r2SCAN+rVV10 gives the etch step (*NH)(*O)SiF2 + HF(g) → (*O)SiF3···*NH2 (HF adding across the Si-N back bond; once the site has reacted with 1 HF) on amorphous Si<sub>2</sub>N<sub>2</sub>O surface with 1.7 NH<sub>2</sub>/nm², 3.4 OH/nm² and 3.4 NH/nm² (starting coordination of the Si site: 2 F at 1.58, 1.60 Å + 1 O at 1.62 Å + 1 N at 1.68 Å, A<sub>cell</sub> = 1.18 nm²) (remark: its edge-sharing tetrahedra may be unusually reactive; one patch of a glass that a learned potential made; one site of one small amorphous model; the surface is metastable, as it has a lower form) a ZPE correction to the reaction energy (separated reactants → product) of 0.17 eV. ωB97M-V//r2SCAN+rVV10 predicts that the reaction O-H* + (O)2WF4* → (O)3WF3* + HF (later ligand exchange; following O-H* + WF6 → O-WF5* + HF and then O-H* + O-WF5* → (O)2WF4* + HF; the grafted W is bonded to two O of the surface) on OH-terminated amorphous SiO<sub>2</sub> (4.1 OH/nm²) (slab model with a 1.45 nm² lateral cell) (remark: not checked against measurements; includes a rearrangement after desorption; may be largely strain; one patch of a glass that a learned potential made) has a product desorption energy of -0.85 eV. r2SCAN with HSE06 band edges gives an Au substitutional on Al in CuAu-I Ga<sub>0.5</sub>Al<sub>0.5</sub>As (ordered alloy) a 0–0 transition energy for hole capture starting from charge state -2 of 1.06 eV, a relaxation energy for hole capture in charge state -2 of 0.10 eV and an emission FWHM at 300 K for hole capture in charge state -2 of 0.17 eV. DFT-r2SCAN predicts that an O atom (bonded to 2 In and 2 Ga at 1.91 to 2.26 Å) in amorphous In-Ga oxide (In:Ga = 2:1) (defect-free, quenched sample 1) (remark: such values missed their lab check; a learned potential made the glass) has an oxygen-17 quadrupolar coupling C_Q of 2.35 MHz and an EFG asymmetry parameter η of 0.21. r2SCAN+rVV10//rev-vdW-DF2 gives CH3CH(CH3)NC(CH2)NCH(CH3)CH3 adsorbed on Si-terminated CoSi2(111) (remark: the same calculation in rev-vdW-DF2 missed its lab check) a ΔE<sub>form</sub> with CH<sub>4</sub>, NH<sub>3</sub> and H<sub>2</sub> gases as the energy reference of 6.49 eV. r2SCAN with HSE06 band edges gives an interstitial W atom in monoclinic O<sub>2</sub>Zr (space group P2<sub>1</sub>/c) (remark: a lower state may be missing; spin-orbit coupling matters here, and is left out; less sure for a partly filled d or f shell; an unsure finite-size correction; the host's gap may be too narrow) a (+5/+6) level relative to the valence band maximum of 1.17 eV, a (+5/+6) level's depth below the conduction band minimum of 4.04 eV, a (+4/+5) level relative to the valence band maximum of 1.94 eV, a (+4/+5) level's depth below the conduction band minimum of 3.26 eV, a (+3/+4) level relative to the valence band maximum of 2.38 eV and a (+3/+4) level's depth below the conduction band minimum of 2.83 eV. r2SCAN+rVV10 gives m-phase Hf<sub>0.5</sub>Zr<sub>0.5</sub>O<sub>2</sub> (P21/c) containing yttrium at 12.5% and niobium at 12.5% of all cations (fully relaxed Hf<sub>12</sub>Zr<sub>12</sub>Y<sub>4</sub>Nb<sub>4</sub>O<sub>64</sub> supercell, one special quasi-random structure) an average QTAIM atomic charge of Y of 2.23 e, an average QTAIM atomic charge of Hf of 2.72 e, an average QTAIM atomic charge of Zr of 2.68 e, an average QTAIM atomic charge of Nb of 2.87 e and an average QTAIM atomic charge of O of -1.33 e. transition-state theory on r2SCAN+rVV10 predicts that 1-octanethiol adsorbed on amorphous Si<sub>3</sub>N<sub>4</sub> with surface densities of 4.3 NH<sub>2</sub> and 4.3 NH per nm² (10 Pa gas pressure, 2.33 nm² cell) (remark: not checked against measurements; one patch of a glass that a learned potential made; the slab has a lower form) has a log10 of the equilibrium fractional coverage by the intact molecule at 250 °C, ignoring reactions of -6.0.